DFT results

DFT (r2SCAN) gives the titanium telluride TiTe4 (P4/mcc, no. 124) a bulk modulus K of 31 GPa. r2SCAN+rVV10 predicts that eitelite Na2Mg(CO3)2 has a D_calc of 2.81 g/cm^3, an energy relative to the most stable decomposition products of -9 meV per atom and a cohesive energy Ec of 5.40 eV atom⁻¹. Experiment gives Na2Mg(CO3)2 (R-3) a density of 2.74 g/cm³ (eitelite). r2SCANh gives Ag7CuGe4Se4S8 (P1, no. 1) a calculated band-gap energy (incl. SOC) of 1.39 eV, a D_calc of 5.07 g/cm^3 and an energy relative to the most stable decomposition products of 15 meV per atom. r2SCAN+rVV10 predicts that Tm3O4Cl (Cmcm, no. 63) has an elongation of the equilibrium crystal habit of 1.03, a flatness of the equilibrium crystal habit of 1.068, a largest {hkl} Wulff area fraction of 36 %, a weighted surface energy of the Wulff shape of 1.19 J m⁻², a formation energy ΔEf for a 5 nm crystallite of -3.707 eV atom⁻¹ and an equilibrium morphology sphericity of 0.90. DFT (r2SCAN) gives a neutral Sc vacancy in Y3ScO6 (R-3) a net magnetic moment of the vacancy supercell relative to the pristine supercell of 1 μB. r2SCAN+rVV10 predicts that MgHgTe2 (R3m) has a shear elastic modulus of 13 GPa and an E-modulus of 35 GPa. DFT (r2SCAN) predicts that the (110) surface plane of Ti-Ru-Ga compound TiRuGa (I4mm, no. 107) has a work function Φ of 4.58 eV. DFT (LDA) predicts that the Mg-Rh-Ag compound Mg4RhAg3 (P4/mmm, no. 123) (compare: elements) has a volume V calculated within the local density approximation (LDA) of 16.17 Å3/atom and an E_f (LDA) of -0.329 eV atom⁻¹.